Computed values

2H-TaSe2 in P63/mmc, Sb substituting for Se, 1 in 16 by r²SCAN+D3(BJ) → lattice parameter a 3.439 angstrom, c lattice constant 13.15 angstrom, average bond length at the dopant site (3 nearest neighbors) 2.865 angstrom, change in average atomic volume 0.844 %
1T-ZrTe2 in P-3m1, Ag substituting for Zr, 1 in 9 by rVV10 → lattice parameter a 4.031 angstrom, c lattice constant 6.675 angstrom, average bond length at the dopant site (6 nearest neighbors) 2.974 angstrom, change in average atomic volume -0.240 %
ZnCd4SeTe4 in Cm, No. 8 by DFT-PBEsol → lattice parameter a 7.745 angstrom, lattice constant b 4.471 angstrom, c lattice constant 18.49 angstrom
Cd2MgS3 in P3m1, No. 156 by DFT-r2SCAN → lattice parameter a 4.107 angstrom, c lattice constant 10.06 angstrom
tungsten trioxide in P2_1/m, No. 11 by r²SCAN+rVV10 → lattice parameter a 3.766 angstrom, lattice constant b 3.758 angstrom, c lattice constant 7.172 angstrom, calculated density 7.860 g/cc, mean nearest-neighbour distance 1.810 angstrom, mean nearest-neighbour (NN) distance of tungsten for a coordination number of 4 1.863 angstrom [lab value: WO3 (monoclinic, P21/c): density 7.2 g/cm³]
AlIrFeTa in I-4m2, No. 119, Sn_{Al}, 1 of 8 replaced by DFT-PBEsol → lattice parameter a 4.309 angstrom, c lattice constant 6.110 angstrom, average bond length at the dopant site (8 nearest neighbors) 2.696 angstrom, change in average atomic volume 1.478 %
Ti5SbP2 in I4/mcm, No. 140 by DFT-r2SCAN → lattice parameter a 6.546 angstrom, c lattice constant 11.81 angstrom
Ir2ScBa3O9 in P-3m1, No. 164, K_{Ba} (site 1 of 2), 1 of 6 replaced by DFT-r2SCAN → lattice parameter a 5.731 angstrom, c lattice constant 7.000 angstrom, average bond length at the dopant site (12 nearest neighbors) 2.872 angstrom, change in average atomic volume -1.325 %
Mn2Fe3Pt3Ni8 in Pm, Ag substituting for Mn (next to 1 Fe, 1 Mn, 8 Ni and 2 Pt), 1 in 4 by DFT-PBEsol → lattice parameter a 4.427 angstrom, lattice constant b 5.155 angstrom, c lattice constant 8.553 angstrom, average bond length at the dopant site (12 nearest neighbors) 2.613 angstrom, change in average atomic volume 1.120 %
Ti2ZrTe6 in P-31m, No. 162, Ta_{Ti}, 1 of 6 replaced by r²SCAN+rVV10 → lattice parameter a 6.669 angstrom, c lattice constant 6.704 angstrom, average bond length at the dopant site (6 nearest neighbors) 2.806 angstrom, change in average atomic volume 0.066 %
cubic Laves phase Co2Ti, Cd_{Ti}, 1 of 8 replaced by DFT-r2SCAN → lattice parameter a 6.599 angstrom, average bond length at the dopant site (16 nearest neighbors) 2.800 angstrom, change in average atomic volume 0.946 %
Pt9RuMg2 in P4/mmm, No. 123, Fe_{Ru}, 1 of 4 replaced by DFT-r2SCAN → lattice parameter a 3.914 angstrom, c lattice constant 11.80 angstrom, average bond length at the dopant site (12 nearest neighbors) 2.755 angstrom